First-principles data

Al-doped antipolar orthorhombic Pbca Hf$_{0.25}$Zr$_{0.75}$O$_2$ with 12.5% Al on the cation sites and 3.12% charge-compensating O vacancies on the O sites, stress-free, one quasi-random Zr21Hf7Al4O62 cell | HSE06 on r2SCAN+rVV10 geometries (remark: not checked against measurements; a more distorted form of the stress-free polar phase is lower) | energy relative to the polar Pca21 phase: 17.1 meV per formula unit
the reaction H2O* → OH* + H* on Ru(0001) precovered with 1.3 dmbd per nm², 1.59 nm² cell, dmbd: 2,3-dimethylbutadiene | r2SCAN+rVV10//rev-vdW-DF2 (remark: the same calculation in rev-vdW-DF2 missed its lab check on clean surfaces' barriers; any barrier to entering the layer is left out) | energy of the transition state relative to the gas-phase reactant: 0.05 eV
the reaction CH3CH(CH3)NC(C)NCH(CH3)CH3* → CH3CH(CH3)NCC* + CH3CH(CH3)N* on Co/Si-terminated CoSi2(110) | harmonic transition-state theory on rev-vdW-DF2 (remark: this method missed its lab check on barriers) | log10 of the forward rate constant in s⁻¹ (200 °C): 5.7 | log10 of the forward rate constant in s⁻¹ (300 °C): 7.1 | log10 of the forward rate constant in s⁻¹ (400 °C): 8.0 | log10 of the backward rate constant in s⁻¹ (300 °C, per site at unit coverages): 6.8
amorphous In-Ga-Zn-O (In:Ga:Zn = 1:2:1), O atom (neighbours Ga at 1.94 Å (which has 5 O), Ga at 1.98 Å (5 O), Zn at 1.99 Å (4 O), Zn at 2.48 Å (4 O); 2.53 Å from the defect) at an O vacancy (charge 0; the missing O was bonded to 1 In and 2 Zn; nearest metals Zn at 1.6 Å, In at 1.6 Å, Zn at 1.9 Å, Ga at 3.4 Å and Ga at 3.6 Å), 1 eV broadening, energy scale calibrated to ZnO's measured peak | LAK with a full core hole on r2SCAN geometries (remark: not checked against measurements; a learned potential made the glass) | peak cross-section of the O K-edge absorption (1st of 3 peaks): 1.00 Mb | peak cross-section of the O K-edge absorption (2nd of 3 peaks): 1.05 Mb | peak cross-section of the O K-edge absorption (3rd of 3 peaks): 0.53 Mb